First-principles data

Task: estimate the MS-PBEl result for the (100) facet of orthorhombic GeSe (space group No. 44) (11.3 Å thin film) (remark: doubtful: it includes the strain energy of another functional's geometry).
Answer: surface energy 0.26 J/m²

Q: What does PET-MAD-S 1.6 (machine-learned potential) give for the (100) facet of tetragonal AgFPoRa (space group No. 129) (9.4 Å thin film)?
A: The surface energy is 0.47 J/m².

Q: What does hybrid DFT (HSE06) give for the (010) facet of orthorhombic Al2NbNiRu2 (space group No. 38) (8.4 Å thin film) (remark: doubtful: it includes the strain energy of another functional's geometry)?
A: The surface energy is 2.20 J/m².

Task: estimate the PET-OMat-S (machine-learned potential) result for the (110) facet of wurtzite-derived Mg2N3Sb (10.2 Å thin film).
Answer: surface energy 1.50 J/m²

Q: What does r²SCAN+D4 give for the (101) facet of tetragonal Al2O6Sr3 (space group No. 139) (7.4 Å thin film)?
A: The surface energy is 1.15 J/m².

Q: What does DFT (PBEsol) give for the (001) surface of RhPtPd4 (space group C2/m) (4.2 Å film)?
A: The surface energy is 1.94 J/m².

Task: estimate the DFT (PBEsol) result for the (100) facet of orthorhombic GaPd2Sr2 (space group No. 71) (8.6 Å thin film).
Answer: surface energy 0.86 J/m²

Task: estimate the DFT (r2SCAN) result for the (100) facet of tetragonal CaIrRhSn2 (space group No. 129) (6.6 Å thin film).
Answer: surface energy 1.10 J/m²

Task: estimate the r²SCAN+D3(BJ) result for the (001) facet of monoclinic O4SbSc (space group No. 14) (5.3 Å thin film).
Answer: surface energy 1.66 J/m²

Task: estimate the PBEsol+D3 result for the (100) facet of tetragonal Cd5SeTe4 (space group No. 119) (4.5 Å thin film) (remark: doubtful: it includes the strain energy of another functional's geometry).
Answer: surface energy 0.39 J/m²

Q: What does HSEsol give for the (101) surface of Hf5N4 (space group I4/m) (11.5 Å film) (remark: doubtful: it includes the strain energy of another functional's geometry)?
A: The surface energy is 2.53 J/m².

Task: estimate the r²SCAN+rVV10+SOC result for the (110) facet of cubic AuCuSi (space group No. 216) (4.0 Å thin film).
Answer: surface energy 1.16 J/m²

Q: What does hybrid DFT (HSE06) give for the (100) facet of tetragonal BaGeLi2O4 (space group No. 121) (5.4 Å thin film)?
A: The surface energy is 0.70 J/m².

Q: What does r²SCAN+SOC give for the (100) facet of tetragonal Si2TaZr2 (space group No. 127) (6.8 Å thin film) (remark: doubtful: it includes the strain energy of another functional's geometry)?
A: The surface energy is 2.69 J/m².

Q: What does PET-OMAD-S (machine-learned potential) give for the (010) facet of monoclinic Al4As4GaP (space group No. 8) (8.0 Å thin film)?
A: The surface energy is 0.79 J/m².

Q: What does hybrid DFT (HSE06) give for the (110) facet of orthorhombic Si2TaZr3 (space group No. 42) (11.3 Å thin film) (remark: doubtful: it includes the strain energy of another functional's geometry)?
A: The surface energy is 2.43 J/m².

Task: estimate the DFT (r2SCAN) result for the (110) surface of Mg3HfAu4 (space group P4/mmm) (4.6 Å film).
Answer: surface energy 1.08 J/m²

Q: What does DFT (PBEsol) give for the (11-20) surface of BaAlSnH (space group P3m1) (4.6 Å film)?
A: The surface energy is 0.81 J/m².

Task: estimate the hybrid DFT (HSE06) result for the (001) facet of orthorhombic IrPTe (space group No. 61) (12.2 Å thin film).
Answer: surface energy 0.80 J/m²

Q: What does HISS give for the (001) facet of cubic Ba2P (space group No. 227) (13.1 Å thin film) (remark: doubtful: it includes the strain energy of another functional's geometry)?
A: The surface energy is 0.32 J/m².

Task: estimate the DFT (LDA) result for the (110) facet of CsCl-type AsU (14.6 Å thin film) (remark: doubtful: it includes the strain energy of another functional's geometry).
Answer: surface energy 1.26 J/m²

Q: What does DFT (PBEsol) give for the (100) facet of monoclinic Hf2Mg3N6Ta (space group No. 12) (6.6 Å thin film)?
A: The surface energy is 1.36 J/m².

Task: estimate the DFT (PBEsol) result for the (010) facet of orthorhombic AuPSr (space group No. 36) (11.5 Å thin film).
Answer: surface energy 0.79 J/m²

Q: What does DFT (PBEsol) give for the (010) facet of orthorhombic GeO4Sr2 (space group No. 70) (10.4 Å thin film)?
A: The surface energy is 0.97 J/m².